Calculated properties

When an In atom (neighbours O at 2.06, 2.17, 2.18, 2.27, 2.30 and 2.45 Å; nearest metal Zn at 2.99 Å; 5.89 Å from the defect) at an O vacancy (charge +1; the missing O was bonded to 2 In and 1 Ga; nearest metals In at 2.3 Å, In at 2.4 Å, Ga at 2.9 Å, In at 3.0 Å and Zn at 3.4 Å) in amorphous indium gallium zinc oxide with an atomic ratio of In:Ga:Zn = 2:3:1 is calculated with LAK on r2SCAN geometries (remark: not checked against measurements; a learned potential made the glass; it may ionize in a larger cell; the isotropic part lacks core polarization; this form is never the stable one in HSE06), the isotropic hyperfine interaction with the indium-115 nucleus is 124 MHz, the smallest-magnitude principal value of the ¹¹⁵In hyperfine tensor is 123 MHz, the middle eigenvalue of the In-115 hyperfine matrix (ordered by magnitude) is 124 MHz and the principal ¹¹⁵In hyperfine coupling constant of greatest magnitude is 126 MHz. When the reaction O-H* + SiH2I2 → O-SiHI2* + H2 (first ligand exchange) on amorphous SiO2 with 4.1 OH per nm² (1.45 nm² cell) is calculated with r2SCAN+rVV10 (remark: one patch of a glass that a learned potential made), the ZPVE correction to ΔE‡ referenced to the adsorbed reactants is -0.11 eV, the ZPE contribution to the barrier height measured from the separated reactants is -0.10 eV, the zero-point energy correction to the adsorption energy before reaction is 0.01 eV and the ZPE(separated products) − ZPE(separated reactants) is -0.22 eV. We ran r²SCAN on Al-terminated C2/m-CuAl(001) surface, atomically flat and clean (cut with its top layer 0.22 Å above the next (Al) layer, termination variant 1, primitive surface cell, cell with β = 125°) (remark: not checked against measurements; the bare face reconstructs in a wider cell) and found that its probability of electron reflection into another band is 0.31. When the Ruᵢ defect in BN (boron nitride) in F4̄3m (with the pure elements as reservoirs) is calculated with rev-vdW-DF2 with HSE06 band edges (remark: a lower state may be missing; an unsure finite-size correction; not checked against measurements), the defect formation energy E^f for a mid-gap Fermi level is 17.58 eV and the ground-state defect charge for E_F − E_V = E_g/2 is 2 e. We ran ωB97M-V/C-PCM//B3LYP-D4 on the aqueous cleavage of the Si-O bond of Si(CH3)2(OH)-OSiH3 (a cluster model of a low-k organosilicate) by water (3 further explicit waters, in pure water, associative path) (remark: this method missed its lab check; in ωB97M-V/SMD it lies below a neighboring minimum, so is no barrier from that side) and found that its Gibbs free energy of the first transition state (Si-O bond formation and 2 H transfers) relative to the separated reactants at 25 °C is 127.1 kJ mol⁻¹ and its Gibbs energy change from the separated reactants to transition state 2 (Si–O bond scission accompanied by 2 hydrogen transfers) at 25 °C is 137.2 kJ mol⁻¹. When a C atom (bonded to 3 H and O) of intact adsorbed SiMe3(OMe) on Si(100)-p(2×2) (clean, buckled dimers) (coverage 0.85 per nm²) is calculated with HSE06 ΔSCF on r2SCAN+rVV10 geometries (remark: not checked against measurements; at best metastable, as a reacted form is lower; less sure, as electrons probably drifted into a level that the hole pulls down), the core-level C 1s binding-energy shift (relative to C bonded to 3 H and O in gaseous SiMe3(OMe)) is -0.09 eV. When a shorted capacitor of tetragonal (P4mm) BaTiO3 (001) between Al(001) electrodes (17 cation planes thick, ending in BaO, fcc Al strained to fit the film, abrupt single-domain model) is calculated with RPBE on r2SCAN+rVV10 geometries (remark: the same calculation in r2SCAN+rVV10 missed its lab check; an electrode reconstructed; sensitive to spin; carriers spilled into the film in r2SCAN+rVV10, so barriers and fields reflect a pinned band edge, not the interface; rough, as the potential in the film isn't linear; includes any change in the interface's bonding), the change in electron barrier height on polarisation reversal (pointing away from the electrode minus towards it) is 0.02 eV. When the reaction Ru(PhEt)(Et-chd) → Ru(PhEt)* + Et-chd* (Ru(PhEt)(Et-chd) = (1-ethyl-1,4-cyclohexadiene)(ethylbenzene)ruthenium) at a full inhibitor layer of bis(dimethylamino)dimethylsilane (bound by SiMe2(NMe2)2 → SiC4H12N* + C2H6N*; 1.1 per nm²) on pristine TiN(100) (1.78 nm² cell) is calculated with r2SCAN+rVV10 (remark: not checked against measurements; a spectator ligand has slipped on or left its metal), the reaction energy to the adsorbed products, relative to the separated reactants is -0.48 eV.